formula  case  theory  remark  Bader charge of the reacting Cu atom at the transition state [e]  Bader charge of the reacting C atom at the transition state [e]  Bader charge of the reacting H atom at the transition state [e]
bare (111) face of copper  reaction Ru(EtCp)2 → C14H17Ru* + H* (by C-H scission; Ru(EtCp)2 = bis(ethylcyclopentadienyl)ruthenium) at a full inhibitor layer of butyl(dimethylamino)dimethylsilane (bound by SiMe2(nBu)(NMe2) → SiC8H20N* + ½ H2; 1.3 per nm²), less one molecule per cell,, 1.48 nm² periodic slab model  r²SCAN+rVV10  an unconfirmed saddle; the inhibitors move aside, over an unknown barrier  0.19  -0.35  -0.15